AlN in F-43m / r2SCAN+rVV10 (remark: doubtful: it includes the strain energy of another functional's geometry) / energy relative to the wurtzite structure 23.61 meV/atom
InN in P63/mmc / PBE+D4 (remark: doubtful: it includes the strain energy of another functional's geometry) / energy relative to the wurtzite structure 336.1 meV/atom
hexagonal CdS in P6_3/mmc / r2SCAN+D3(BJ) / energy relative to the wurtzite structure 98.80 meV/atom
rock-salt ZnO in Fm-3m / DFT-LDA (remark: doubtful: it includes the strain energy of another functional's geometry) / energy relative to the wurtzite structure 105.0 meV/atom
rhombohedral GaP in R-3m / SevenNet-l3i5 (machine-learned potential) / energy relative to the wurtzite structure 129.7 meV/atom
zinc-blende GaN in F-43m / DFT (PBE) (remark: doubtful: it includes the strain energy of another functional's geometry) / energy relative to the wurtzite structure 5.68 meV/atom
cubic WN in F-43m / DFT (PBE) (remark: doubtful: it includes the strain energy of another functional's geometry) / energy relative to the wurtzite structure 278.1 meV/atom
6H-ZnS in P6_3mc, initially P63mc, polymorph 1 / PET-OMat-S+D3(BJ) (machine-learned potential) / energy relative to the wurtzite structure -2.33 meV/atom
WC-type NbN / r2SCAN+rVV10 (remark: doubtful: it includes the strain energy of another functional's geometry) / energy relative to the wurtzite structure -451.4 meV/atom
BP in Fmm2 / GFN1-xTB (tight binding) / energy relative to the wurtzite structure 499.7 meV/atom